Computed values

polar orthorhombic hafnium oxide [Pca2₁, no. 29], nearest-neighbor Al_Hf–N_O pair, charge +3, spin 1/2, on the O site with 3 Hf at a mean 2.10 Å, about C1 symmetry | r2SCAN on HSE06 geometries (remark: the electron may be partly the host's own) | integrated spin density summed over all Al sites 0.02 electrons | integrated spin density summed over all Hf sites 0.02 electrons | integrated spin density summed over all N sites 0.57 electrons | integrated spin density summed over all O sites 0.40 electrons
α-cristobalite-type SiO₂(101) with a surface NH₂ concentration of 4.9 × 10¹⁸ m⁻², Si atom (in Cl5Si2; bonded to 2 Cl and Si, and to N of the surface) of the adsorbed product of the step N-H* + Si2Cl6 → N-Si(SiCl3)Cl2* + HCl (SiCl3 = trichlorosilyl), coverage 0.61 per nm² | r2SCAN+rVV10 (remark: one of several forms of this termination; the surface is metastable, as it has a lower form; the product may have lower forms) | min. Si-Cl bond distance 2.04 Å | largest bond length d(Si–Cl) 2.05 Å | length of the Si–Si bond 2.35 Å | bond length between adsorbate Si and surface N 1.69 Å | Δz above the uppermost heavy atom of the adsorbate-free surface 1.4 Å